First-principles data

bare (110)-oriented In₀.₅Ga₀.₅As substrate, etch step *AsH + HCl(g) → Cl (on 1 In) + *AsH-H (HCl splitting its H-Cl bond; once the site has reacted with 1 HCl), A_cell = 1.46 nm² / HSE06-D3(BJ)//r2SCAN+rVV10 (remark: not checked against measurements; a barrierless path may exist; the alloy is an ordered stand-in) / activation barrier (from the adsorbed state) 0.95 eV / transition-state energy (relative to the separated reactants) 0.16 eV / reverse barrier 0.60 eV
clean Si₀.₂₅Ge₀.₇₅(001)-(2×1) surface, band of the umbrella of CH3 bonded to Si (one mode per cell) at the reacting site after the step SiH3CH3(g) → SiH2CH3* + H* (at the two atoms of one dimer (bare Si and bare Si)), 2.5 nm² per periodic cell / r2SCAN+rVV10 (remark: the product may have lower forms) / harmonic wavenumber 1262 cm-1 / harmonic wavenumber with D in place of H 990 cm-1
a single W adatom on Au(111) under 1.5% of biaxial compression / RPBE (remark: not checked against measurements; the adatom is metastable, as it's lower once it enters or rearranges the surface) / hopping diffusion barrier in the easiest direction 0.039 eV / barrier for exchange with a surface atom 0.048 eV
a single B adatom on W(100) / RPBE (remark: the same calculation in r2SCAN+rVV10 missed its lab check on barriers) / hopping diffusion barrier in the easiest direction 2.024 eV / hopping diffusion barrier in the second easiest direction 2.048 eV
pristine Ru(0001) slab, band of the symmetric C-H stretch of CH3 bonded to N (mixed with the symmetric C-H stretch of CH2 bonded to N and Ru; one mode per cell) at the reacting site after the step NMe2* → MeN=CH2* + H* (earlier: NMe2 is adsorbed alone), 1.0 nm² per periodic cell / rev-vdW-DF2 (remark: not checked against measurements; the product may have lower forms) / infrared intensity (per cell, field normal to the surface) 0.7 km/mol
amorphous Si₃N₄ at surface coverages of 4.3 nm⁻² for NH₂ and 4.3 nm⁻² for NH, band of the symmetric N-H stretch of hydrogen-bonded NH2 bonded to Si (one mode per cell) at the reacting site before the step N-H* + Hf(NMe2)4 → N-Hf(NMe2)3* + HNMe2, 1.2 nm² per periodic cell / DFT-PBEsol (remark: one small patch, and a learned potential made the glass) / mean length of the stretching bonds 1.021 Å
Si3Ge (P-4m2) with V on 2.08% of the Si sites (7.5×10²⁰ cm⁻³), ordered alloy, periodic array of neutral dopants, site beside 2 Si and 2 Ge, at the undoped r2SCAN lattice, second-lowest competing form, site symmetry mm2 / DFT-r2SCAN (remark: not checked against measurements) / energy relative to the preferred form with site symmetry mm2 0.04 eV / mean nearest-neighbor distance of V 2.461 Å / shortest nearest-neighbor distance of V 2.455 Å / longest nearest-neighbor distance of V 2.467 Å / displacement of V from the lattice site 0.03 Å / magnetic moment per dopant 2.53 μB
vanadium metal (Im3̄m), one fluorine atom captured by a single vacancy / DFT-r2SCAN (remark: not checked against measurements; run without spin, though r2SCAN would give the crystal moments) / log10 of the vacancies per host atom needed to trap half of the F (100 °C) -17.8 / log10 of the vacancies per host atom needed to trap half of the F (400 °C) -10.0 / log10 of the vacancies per host atom needed to trap half of the F (800 °C) -6.4
gaseous Ir(C2H4), name: (ethylene)iridium / binary-encounter-Bethe (BEB) theory on G0W0 levels//ωB97X-D3(BJ) (remark: not checked against measurements) / total electron-impact ionization cross section at 50 eV 14.5 Å² / total electron-impact ionization cross section at 70 eV 14.8 Å² / total electron-impact ionization cross section at 100 eV 14.1 Å² / total electron-impact ionization cross section at 200 eV 11.0 Å² / total electron-impact ionization cross section at 500 eV 6.37 Å² / total electron-impact ionization cross section at 1000 eV 3.84 Å²
gaseous S(OtBu)2, name: bis(tert-butoxo)sulfur / binary-encounter-Bethe (BEB) theory on Hartree-Fock orbitals with an ωB97M-V threshold (remark: not checked against measurements) / total electron-impact ionization cross section at 10 eV 0.429 Å² / total electron-impact ionization cross section at 12 eV 0.875 Å² / total electron-impact ionization cross section at 15 eV 2.52 Å² / total electron-impact ionization cross section at 20 eV 7.97 Å² / total electron-impact ionization cross section at 30 eV 16.7 Å² / total electron-impact ionization cross section at 50 eV 24.5 Å²
one-layer-thick 2D MoS₂, one impact of a neutral 25 eV F atom, incident along the normal, aimed at a point 0.1 Å from the highest Mo atom, on a line that passes 1.77 Å from S at the top and 1.80 Å from S at the top, slab at 0 K / r2SCAN molecular dynamics (remark: one trajectory, not a mean) / kinetic energy of the atoms that stay (at the run's end, after 688 fs) 7.04 eV / gain in potential energy (at the run's end, after 688 fs) 7.04 eV / energy carried off by the damping that stands for the surrounding solid (at the run's end, after 688 fs) 3.57 eV
perovskite SrTiO₃ with 2 Sr replaced by Nd and 2 Ti by Al in a supercell of 8 formula units, one special quasirandom structure, relaxed to σ = 0, space group Cm, pseudocubic a ≤ b ≤ c, single-domain, T = 0 K, constant strain / r2SCAN+rVV10 with PBEsol's Born charges and ε∞ (remark: this method missed its lab check; functionals disagree on whether it's polar; seems to include a switch that may be irreversible; the cell is polar, so this may be a frozen ferroelectric's response; omits the quantum motion that keeps real SrTiO3 non-polar) / permittivity between fields of ±1 MV/cm (along a) 127 / polarization induced by 1 MV/cm (along a, in the stiffer sense) 8.90 μC/cm² / energy density stored at 1 MV/cm (along a, in the stiffer sense) 3.58 J/cm³ / polarization induced by 1 MV/cm (along a, in the softer sense) 13.38 μC/cm² / energy density stored at 1 MV/cm (along a, in the softer sense) 3.76 J/cm³